Computed values

We ran harmonic transition-state theory on RPBE//rev-vdW-DF2 on the Rh(CO)* ⟶ Rh* + CO* dissociation on the mixed Al/Rh-terminated (110) facet of RhAl and found that its log10 of the rate constant of the forward reaction in s⁻¹ at 200 °C is 6.6, its log10 of the rate constant of the forward reaction in s⁻¹ at 300 °C is 7.6, its log10 of the rate constant of the forward reaction in s⁻¹ at 400 °C is 8.3 and its 300 °C reverse rate constant per site at unit coverages, log10(k/s⁻¹) is 9.1.
When the loss of one Cl atom from adsorbed HfCl3 to the Hf/N-terminated HfN(100) surface, leaving HfCl2* and Cl* is calculated with harmonic transition-state theory on RPBE//rev-vdW-DF2 (remark: the program warned about an electronic state), the log10 of the rate constant of the forward reaction in s⁻¹ at 200 °C is 8.5, the log10 of the rate constant of the forward reaction in s⁻¹ at 300 °C is 9.2, the log10 of the rate constant of the forward reaction in s⁻¹ at 400 °C is 9.7 and the 300 °C reverse rate constant per site at unit coverages, log10(k/s⁻¹) is 6.3.
We ran harmonic transition-state theory on optB88-vdW//rev-vdW-DF2 on cyclo[CH(SiCl2)CHCHCHCH]* decomposition to adsorbed cyclopentadienyl and SiCl2* over Ni-terminated δ-Ni2Si(100) (indexed with b < a < c) (remark: the same calculation in rev-vdW-DF2 missed its lab check on barriers) and found that its log10 of the rate constant of the forward reaction in s⁻¹ at 200 °C is 1.5, its log10 of the rate constant of the forward reaction in s⁻¹ at 300 °C is 3.8, its log10 of the rate constant of the forward reaction in s⁻¹ at 400 °C is 5.4 and its 300 °C reverse rate constant per site at unit coverages, log10(k/s⁻¹) is 5.2.
We ran harmonic transition-state theory on optB88-vdW//rev-vdW-DF2 on MoI2(ads) → MoI(ads) + I(ads) on the Mo(110) surface (remark: the same calculation in rev-vdW-DF2 missed its lab check on barriers; a bond is so stretched that an adsorbate may be little more than its pieces) and found that its log10 of the rate constant of the forward reaction in s⁻¹ at 200 °C is 7.8, its log10 of the rate constant of the forward reaction in s⁻¹ at 300 °C is 8.5 and its log10 of the rate constant of the forward reaction in s⁻¹ at 400 °C is 9.1.
We ran harmonic transition-state theory on RPBE//rev-vdW-DF2 on BF2(ads) → BF(ads) + F(ads) on the Ru(0001) surface and found that its log10 of the rate constant of the forward reaction in s⁻¹ at 200 °C is 4.9, its log10 of the rate constant of the forward reaction in s⁻¹ at 300 °C is 6.3, its log10 of the rate constant of the forward reaction in s⁻¹ at 400 °C is 7.3 and its 300 °C reverse rate constant per site at unit coverages, log10(k/s⁻¹) is 8.3.
When the Ti(NH)Cl2*-to-Ti(HCl)NCl* step over the N/Ti-terminated TiN(100) facet is calculated with harmonic transition-state theory on rev-vdW-DF2 (remark: this method missed its lab check on barriers), the log10 of the rate constant of the forward reaction in s⁻¹ at 200 °C is -17.7, the log10 of the rate constant of the forward reaction in s⁻¹ at 300 °C is -12.2, the log10 of the rate constant of the forward reaction in s⁻¹ at 400 °C is -8.4 and the decadic logarithm of the backward rate coefficient in s⁻¹ at 300 °C is 11.5.
We ran harmonic transition-state theory on rev-vdW-DF2 on the reaction SiH4* + Cl* → SiH3* + HCl* on Ni/Si-terminated NiSi(010) (axes b < a < c) (remark: this method missed its lab check on barriers) and found that its log10 k_fwd (s⁻¹ per site, unit coverages) at 200 °C is 1.2, its log10 k_fwd (s⁻¹ per site, unit coverages) at 300 °C is 3.4 and its log10 k_fwd (s⁻¹ per site, unit coverages) at 400 °C is 4.9.
When the reaction Al(Me-amd)(C2H5)* → Al(C2H5)* + Me-amd* on Al-terminated θ-CuAl2(001) (Me-amd: N,N'-dimethylacetamidinate) is calculated with harmonic transition-state theory on optB88-vdW//rev-vdW-DF2 (remark: the same calculation in rev-vdW-DF2 missed its lab check on barriers; the saddle has no imaginary mode on a rigid slab; DFT didn't follow the whole path), the log10 of the rate constant of the forward reaction in s⁻¹ at 200 °C is 4.1, the log10 of the rate constant of the forward reaction in s⁻¹ at 300 °C is 5.7, the log10 of the rate constant of the forward reaction in s⁻¹ at 400 °C is 6.8 and the 300 °C reverse rate constant per site at unit coverages, log10(k/s⁻¹) is 6.8.
When the reaction RuI2* → RuI* + I* on Ru/Si-terminated CsCl-type RuSi(110) is calculated with harmonic transition-state theory on r2SCAN+rVV10//rev-vdW-DF2 (remark: the same calculation in rev-vdW-DF2 missed its lab check on barriers), the log10 of the rate constant of the forward reaction in s⁻¹ at 200 °C is 6.8, the log10 of the rate constant of the forward reaction in s⁻¹ at 300 °C is 7.8, the log10 of the rate constant of the forward reaction in s⁻¹ at 400 °C is 8.5 and the 300 °C reverse rate constant per site at unit coverages, log10(k/s⁻¹) is 11.1.
We ran harmonic transition-state theory on r2SCAN+rVV10//rev-vdW-DF2 on the reaction HCHO* → HCO* + H* on Si-terminated C49-TiSi2(021) (axes a < c < b) (remark: the same calculation in rev-vdW-DF2 missed its lab check on barriers; the surface itself rearranges) and found that its log10 of the rate constant of the forward reaction in s⁻¹ at 200 °C is 1.7, its log10 of the rate constant of the forward reaction in s⁻¹ at 300 °C is 3.7 and its log10 of the rate constant of the forward reaction in s⁻¹ at 400 °C is 5.1.
When the reaction SiFI3* → SiFI2* + I* on Si-terminated NbSi2(10-12) is calculated with harmonic transition-state theory on optB88-vdW//rev-vdW-DF2 (remark: the same calculation in rev-vdW-DF2 missed its lab check on barriers), the log10 of the rate constant of the forward reaction in s⁻¹ at 200 °C is 11.1, the log10 of the rate constant of the forward reaction in s⁻¹ at 300 °C is 11.4, the log10 of the rate constant of the forward reaction in s⁻¹ at 400 °C is 11.6, the 300 °C reverse rate constant per site at unit coverages, log10(k/s⁻¹) is -2.2 and the log10 γ at 300 °C, γ = reaction probability per gas-surface collision is -0.1.
When the reaction TiI4* → TiI3* + I* on Al-terminated γ-TiAl(110) is calculated with harmonic transition-state theory on optB88-vdW//rev-vdW-DF2 (remark: the same calculation in rev-vdW-DF2 missed its lab check on barriers; an adsorbed state has a lower form, perhaps behind a barrier; DFT didn't follow the whole path), the log10 of the rate constant of the forward reaction in s⁻¹ at 200 °C is 10.1, the log10 of the rate constant of the forward reaction in s⁻¹ at 300 °C is 10.5 and the log10 of the rate constant of the forward reaction in s⁻¹ at 400 °C is 10.7.
We ran harmonic transition-state theory on rev-vdW-DF2 on the reaction Al(CH3CH(CH2)CH3)2(iPr-amd)* → Al(CH3CH(CH2)CH3)2* + iPr-amd* on Al/Co-terminated CoAl(110) (iPr-amd: N,N'-diisopropylacetamidinate) (remark: this method missed its lab check on barriers) and found that its log10 of the rate constant of the forward reaction in s⁻¹ at 200 °C is 7.2, its log10 of the rate constant of the forward reaction in s⁻¹ at 300 °C is 8.3, its log10 of the rate constant of the forward reaction in s⁻¹ at 400 °C is 9.1, its 300 °C reverse rate constant per site at unit coverages, log10(k/s⁻¹) is 0.9 and its log10 γ at 300 °C, γ = reaction probability per gas-surface collision is -0.7.
When the reaction CH3CH2CH2CH3* → CH3CH2CH2CH2* + H* on Ir(211) is calculated with harmonic transition-state theory on optB88-vdW//rev-vdW-DF2 (remark: the same calculation in rev-vdW-DF2 missed its lab check on barriers), the log10 of the rate constant of the forward reaction in s⁻¹ at 200 °C is 8.5, the log10 of the rate constant of the forward reaction in s⁻¹ at 300 °C is 9.1, the log10 of the rate constant of the forward reaction in s⁻¹ at 400 °C is 9.6, the 300 °C reverse rate constant per site at unit coverages, log10(k/s⁻¹) is 4.8 and the log10 γ at 300 °C, γ = reaction probability per gas-surface collision is -0.2.
We ran harmonic transition-state theory on rev-vdW-DF2 on SiH* → H* + Si* on Si-terminated IrSi(011) (b < a < c setting) (remark: this method missed its lab check on barriers; no saddle, as the path falls straight to the products) and found that its log10 of the rate constant of the forward reaction in s⁻¹ at 200 °C is 10.4, its log10 of the rate constant of the forward reaction in s⁻¹ at 300 °C is 10.8, its log10 of the rate constant of the forward reaction in s⁻¹ at 400 °C is 11.1 and its 300 °C reverse rate constant per site at unit coverages, log10(k/s⁻¹) is 9.3.
When the surface step SiIOC(CH3)(CHC(CH3)(O))* → SiOC(CH3)(CHC(CH3)(O))* + I* on the Si-terminated CoSi2(111) surface is calculated with harmonic transition-state theory on RPBE//rev-vdW-DF2, the log10 of the rate constant of the forward reaction in s⁻¹ at 200 °C is 5.6, the log10 of the rate constant of the forward reaction in s⁻¹ at 300 °C is 6.8, the log10 of the rate constant of the forward reaction in s⁻¹ at 400 °C is 7.6 and the 300 °C reverse rate constant per site at unit coverages, log10(k/s⁻¹) is 0.0.
We ran harmonic transition-state theory on RPBE//rev-vdW-DF2 on CH3CHNCH3(ads) → CH3CNCH3(ads) + H(ads) on Al-terminated RuAl(100) and found that its log10 of the rate constant of the forward reaction in s⁻¹ at 200 °C is 10.8, its log10 of the rate constant of the forward reaction in s⁻¹ at 300 °C is 11.3, its log10 of the rate constant of the forward reaction in s⁻¹ at 400 °C is 11.6, its 300 °C reverse rate constant per site at unit coverages, log10(k/s⁻¹) is 7.4 and its log10 γ at 300 °C, γ = reaction probability per gas-surface collision is -2.7.
We ran harmonic transition-state theory on rev-vdW-DF2 on the dissociation of adsorbed RhCl(PF3) to adsorbed RhCl and PF3 on the Rh(111) surface with CN preadsorbed at a coverage of 2.0 nm⁻² (A = 1.01 nm²) (remark: this method missed its lab check on clean surfaces' barriers; the barrier may be too high, as the path starts above the reactants' lowest state) and found that its log10 of the rate constant of the forward reaction in s⁻¹ at 200 °C is 0.1, its log10 of the rate constant of the forward reaction in s⁻¹ at 300 °C is 2.4, its log10 of the rate constant of the forward reaction in s⁻¹ at 400 °C is 4.0 and its 300 °C reverse rate constant per site at unit coverages, log10(k/s⁻¹) is -1.6.
We ran harmonic transition-state theory on RPBE//rev-vdW-DF2 on RhCl(CO)2* + SiH3* → Rh(CO)2* + SiH3Cl* on Si-terminated RhSi(011) (MnP-type, b < a < c) (remark: further bonds break past the saddle) and found that its log10 k_fwd (s⁻¹ per site, unit coverages) at 200 °C is 8.0, its log10 k_fwd (s⁻¹ per site, unit coverages) at 300 °C is 8.9, its log10 k_fwd (s⁻¹ per site, unit coverages) at 400 °C is 9.6 and its 300 °C reverse rate constant per site at unit coverages, log10(k/s⁻¹) is 8.8.
When the reaction MoHCp2* → MoH(Cp)* + (Cp)* on Si-terminated tetragonal MoSi2(112) is calculated with harmonic transition-state theory on optB88-vdW//rev-vdW-DF2 (remark: the same calculation in rev-vdW-DF2 missed its lab check on barriers), the log10 of the rate constant of the forward reaction in s⁻¹ at 200 °C is 2.6, the log10 of the rate constant of the forward reaction in s⁻¹ at 300 °C is 4.4 and the log10 of the rate constant of the forward reaction in s⁻¹ at 400 °C is 5.7.
We ran harmonic transition-state theory on rev-vdW-DF2 on the conversion of adsorbed CH3CH(CH3)NC(CH3)NC(CH2)CH2 and adsorbed oxygen into adsorbed CH3CH(CH2)NC(CH3)NC(CH2)CH2 and adsorbed OH on Cu(111) (remark: this method missed its lab check on barriers) and found that its log10 k_fwd (s⁻¹ per site, unit coverages) at 200 °C is 1.5, its log10 k_fwd (s⁻¹ per site, unit coverages) at 300 °C is 3.4, its log10 k_fwd (s⁻¹ per site, unit coverages) at 400 °C is 4.8 and its 300 °C reverse rate constant per site at unit coverages, log10(k/s⁻¹) is 4.6.
We ran harmonic transition-state theory on rev-vdW-DF2 on the formation of AlF2* and CH3CH(CH2)CH3* from Al(CH3CH(CH2)CH3)F2* on the Al3Ti(110) surface terminated by aluminum (remark: this method missed its lab check on barriers; an earlier saddle may be higher; no saddle was found on the path) and found that its log10 of the rate constant of the forward reaction in s⁻¹ at 200 °C is 8.1, its log10 of the rate constant of the forward reaction in s⁻¹ at 300 °C is 9.2, its log10 of the rate constant of the forward reaction in s⁻¹ at 400 °C is 9.9, its 300 °C reverse rate constant per site at unit coverages, log10(k/s⁻¹) is 13.1 and its log10 γ at 300 °C, γ = reaction probability per gas-surface collision is 0.0.
We ran harmonic transition-state theory on rev-vdW-DF2 on the surface reaction Mo(NH3)F3(ads) → Mo(NH2)F3(ads) + H(ads) on the Mo/N-terminated (001) plane of β-Mo2N (remark: this method missed its lab check on barriers) and found that its log10 of the rate constant of the forward reaction in s⁻¹ at 200 °C is 6.3, its log10 of the rate constant of the forward reaction in s⁻¹ at 300 °C is 7.3, its log10 of the rate constant of the forward reaction in s⁻¹ at 400 °C is 7.9 and its 300 °C reverse rate constant per site at unit coverages, log10(k/s⁻¹) is -1.7.
We ran harmonic transition-state theory on optB88-vdW//rev-vdW-DF2 on the reaction Al(iPr-amd)(CH3)* → Al(iPr-amd)* + CH3* on Al/Ni-terminated NiAl(110) (iPr-amd: N,N'-diisopropylacetamidinate) (remark: the same calculation in rev-vdW-DF2 missed its lab check on barriers) and found that its log10 of the rate constant of the forward reaction in s⁻¹ at 200 °C is 5.2, its log10 of the rate constant of the forward reaction in s⁻¹ at 300 °C is 6.7, its log10 of the rate constant of the forward reaction in s⁻¹ at 400 °C is 7.7 and its 300 °C reverse rate constant per site at unit coverages, log10(k/s⁻¹) is 10.1.
When the reaction SiClOC(CH3)(CHC(CH3)(O))* → acac* + SiCl* on Si-terminated PtSi(011) (axes b < a < c) (acac: acetylacetonate) is calculated with harmonic transition-state theory on r2SCAN+rVV10//rev-vdW-DF2 (remark: the same calculation in rev-vdW-DF2 missed its lab check on barriers; the barrier may be too low, as DFT didn't follow the whole path), the log10 of the rate constant of the forward reaction in s⁻¹ at 200 °C is -4.9, the log10 of the rate constant of the forward reaction in s⁻¹ at 300 °C is -1.4, the log10 of the rate constant of the forward reaction in s⁻¹ at 400 °C is 1.1 and the 300 °C reverse rate constant per site at unit coverages, log10(k/s⁻¹) is 4.1.
We ran harmonic transition-state theory on rev-vdW-DF2 on the reaction CH* → C* + H* on Ni(111) (remark: this method missed its lab check on barriers) and found that its log10 of the rate constant of the forward reaction in s⁻¹ at 200 °C is 0.7, its log10 of the rate constant of the forward reaction in s⁻¹ at 300 °C is 3.0, its log10 of the rate constant of the forward reaction in s⁻¹ at 400 °C is 4.5 and its 300 °C reverse rate constant per site at unit coverages, log10(k/s⁻¹) is 6.2.
When the loss of one N atom from adsorbed CH3N to the Co/Si-terminated CoSi(100) surface, leaving CH3* and N* is calculated with harmonic transition-state theory on RPBE//rev-vdW-DF2, the log10 of the rate constant of the forward reaction in s⁻¹ at 200 °C is -3.7, the log10 of the rate constant of the forward reaction in s⁻¹ at 300 °C is -0.7, the log10 of the rate constant of the forward reaction in s⁻¹ at 400 °C is 1.3 and the 300 °C reverse rate constant per site at unit coverages, log10(k/s⁻¹) is 1.9.
When SiH2N(CH3)2* → N(CH3)2* + SiH2* on Si-terminated NiSi2(111) is calculated with harmonic transition-state theory on optB88-vdW//rev-vdW-DF2 (remark: the same calculation in rev-vdW-DF2 missed its lab check on barriers), the log10 of the rate constant of the forward reaction in s⁻¹ at 200 °C is 10.4, the log10 of the rate constant of the forward reaction in s⁻¹ at 300 °C is 11.0, the log10 of the rate constant of the forward reaction in s⁻¹ at 400 °C is 11.3 and the 300 °C reverse rate constant per site at unit coverages, log10(k/s⁻¹) is 9.6.
We ran harmonic transition-state theory on RPBE//rev-vdW-DF2 on SiI2N(CH3)2* → N(CH3)2* + SiI2* on Si-terminated TaSi2(10-12) and found that its log10 of the rate constant of the forward reaction in s⁻¹ at 200 °C is 6.4, its log10 of the rate constant of the forward reaction in s⁻¹ at 300 °C is 7.6, its log10 of the rate constant of the forward reaction in s⁻¹ at 400 °C is 8.4 and its 300 °C reverse rate constant per site at unit coverages, log10(k/s⁻¹) is 7.9.
When splitting of chemisorbed SiBr2 into adsorbed SiBr and a bromine adatom on Si-terminated WSi2(112) with the tetragonal structure is calculated with harmonic transition-state theory on rev-vdW-DF2 (remark: this method missed its lab check on barriers), the log10 of the rate constant of the forward reaction in s⁻¹ at 200 °C is 10.7, the log10 of the rate constant of the forward reaction in s⁻¹ at 300 °C is 11.0, the log10 of the rate constant of the forward reaction in s⁻¹ at 400 °C is 11.2, the 300 °C reverse rate constant per site at unit coverages, log10(k/s⁻¹) is 8.3 and the log10 γ at 300 °C, γ = reaction probability per gas-surface collision is 0.0.
When Al(CH3)3Br(ads) → Al(CH3)3(ads) + Br(ads) on Al-terminated Al3Ta(110) is calculated with harmonic transition-state theory on r2SCAN+rVV10//rev-vdW-DF2 (remark: the same calculation in rev-vdW-DF2 missed its lab check on barriers; only an estimate, as no saddle converged), the log10 of the rate constant of the forward reaction in s⁻¹ at 200 °C is 10.4, the log10 of the rate constant of the forward reaction in s⁻¹ at 300 °C is 11.1, the log10 of the rate constant of the forward reaction in s⁻¹ at 400 °C is 11.5 and the 300 °C reverse rate constant per site at unit coverages, log10(k/s⁻¹) is 6.8.
We ran harmonic transition-state theory on r2SCAN+rVV10//rev-vdW-DF2 on the surface step Sc(CH3)I2* + H* → ScI2* + CH4* on the Al/Sc-terminated (111) face of Al3Sc (remark: the same calculation in rev-vdW-DF2 missed its lab check on barriers; the saddle is only one stage's, and another may be higher; DFT didn't follow the whole path) and found that its log10 k_fwd (s⁻¹ per site, unit coverages) at 200 °C is 3.6, its log10 k_fwd (s⁻¹ per site, unit coverages) at 300 °C is 5.2, its log10 k_fwd (s⁻¹ per site, unit coverages) at 400 °C is 6.4 and its 300 °C reverse rate constant per site at unit coverages, log10(k/s⁻¹) is 6.1.